Task: estimate the r2SCAN meta-GGA result for Ca1 O4 Te1 (Pbcn) (remark: without LO-TO splitting).
Answer: highest zone-center phonon 804 cm⁻¹

Task: estimate the r2SCAN meta-GGA result for Al2 O5 Sn1 (Cmcm) (remark: without LO-TO splitting).
Answer: highest zone-center phonon 880 cm⁻¹

Task: estimate the r2SCAN meta-GGA result for Mo2 O9 Zn3 (P21/m) (remark: without LO-TO splitting).
Answer: highest zone-center phonon 975 cm⁻¹

Q: What does HSE06 hybrid DFT give for Mg2GeSiN4 (Pmn21) (remark: without LO-TO splitting)?
A: The highest zone-center phonon is 887 cm⁻¹.

Task: estimate the r2SCAN meta-GGA result for Cr1 Mg1 O4 (C2/m) (remark: without LO-TO splitting).
Answer: highest zone-center phonon 1029 cm⁻¹

Q: What does r2SCAN+U give for CaNiSi2O6 (C2/c) (remark: without LO-TO splitting)?
A: The highest zone-center phonon is 1047 cm⁻¹.

Task: estimate the r2SCAN+rVV10 result for Se1 Te2 Zn3 (Cc) (remark: without LO-TO splitting).
Answer: highest zone-center phonon 211 cm⁻¹

Q: What does r2SCAN meta-GGA give for O6 Sr1 Te1 Zr1 (P312) (remark: without LO-TO splitting)?
A: The highest zone-center phonon is 695 cm⁻¹.

Task: estimate the B3LYP result for Mg1 O24 Pb7 Zr8 (P1) (remark: without LO-TO splitting).
Answer: highest zone-center phonon 785 cm⁻¹

Task: estimate the r2SCAN meta-GGA result for Al1 Ga2 In1 O6 (P21/m) (remark: without LO-TO splitting).
Answer: highest zone-center phonon 776 cm⁻¹

Task: estimate the r2SCAN meta-GGA result for Ca1 Ga3 La1 O7 (Cmm2) (remark: without LO-TO splitting).
Answer: highest zone-center phonon 798 cm⁻¹

Q: What does r2SCAN meta-GGA give for Al1 Au1 S4 Zn2 (I-42m) (remark: without LO-TO splitting)?
A: The highest zone-center phonon is 454 cm⁻¹.

Q: What does r2SCAN meta-GGA give for Gd2 O6 W1 (P212121) (remark: without LO-TO splitting)?
A: The highest zone-center phonon is 834 cm⁻¹.

Task: estimate the r2SCAN meta-GGA result for pyrochlore-type Sc2Si2O7 (remark: without LO-TO splitting).
Answer: highest zone-center phonon 879 cm⁻¹

Experimentally, La2Hf2O7 (Fd-3m) has a highest zone-centre phonon of 755 cm⁻¹ (pyrochlore, powder, highest Raman-active mode, F2g, Raman spectroscopy).
Q: What does HSE06 hybrid DFT give for pyrochlore La2Hf2O7 (remark: without LO-TO splitting)?
A: The highest zone-center phonon is 761 cm⁻¹.

Task: estimate the HSE06 hybrid DFT result for monoclinic Sr2ScSbO6 (remark: without LO-TO splitting).
Answer: highest zone-center phonon 789 cm⁻¹